Computed values

| formula | symmetry | case | method | remark | mean outward shift of the defect site's first shell of neighbours [Å] |
|---|---|---|---|---|---|
| Ru$_3$Co$_3$Ge$_2$Si$_4$ | Amm2 | neutral Co antisite on the Ge site (Co$_\text{Ge}$), periodic cell with 36 atoms | DFT-r2SCAN | doubtful: the result may have an error that comes from the set-up or the analysis | -0.008 |